Formula, Case, Method, Remark, Transition-state energy (relative to the separated reactants) [eV], Activation barrier (from the adsorbed state) [eV], "Shift of the transition-state energy by the inhibitor (inhibited less uninhibited surface, each at its best site) [eV]"
"methylated amorphous SiO2 (a model of SiOCH), with 2.8 Si-CH3 and 1.4 OH per nm²", "reaction Ru(tmm)(CO)3 → Ru(tmm)(CO)2* + CO (Ru(tmm)(CO)3 = tricarbonyl(trimethylenemethane)ruthenium) at a full inhibitor layer of butanoic acid (bound by nPrCOOH + OH* → C4H7O2* + H2O; 0.7 per nm²), 1.45 nm² cell", r2SCAN+rVV10, not checked against measurements; an unconfirmed saddle; one patch of a glass that a learned potential made; the slab may have a lower form, 1.19, 1.75, -0.01